Calculated properties

crystal & system & functional & remark & isotropic As-75 hyperfine coupling constant of the atom with the largest spin density, charge state +2 [MHz] \\
\hline
an In vacancy near the interface of Al2O3 on In0.5Ga0.5As(110) & 2.6 Å into the In0.5Ga0.5As from interface 2, the lower (110) face of In0.5Ga0.5As against Al2O3, at a site bonded to 4 As & HSE06 & one site in one model; the defect moves or rebonds away from this site; this method missed its lab check & 295.2 \\